First-principles data

r2SCAN-D4//PBE0-D3(BJ) gives the gas-phase reaction Sr(C5Me5)2 + H2O → Sr(C5Me5)(OH) + C5Me5H (remark: not checked against measurements) a ΔH_298K for the reaction of 37.1 kJ mol⁻¹.
ωB97M-V//PBE0-D3(BJ) predicts that the gas-phase reaction AlH2(NCO) → AlH + HNCO (remark: not checked against measurements) has a ΔH_298K for the reaction of 255.0 kJ mol⁻¹, a ΔG_r at 298 K and 1 bar of 215 kJ mol⁻¹, a ΔG_r at 500 K and 1 bar of 187 kJ mol⁻¹ and a ΔG_r at 700 K and 1 bar of 159 kJ mol⁻¹.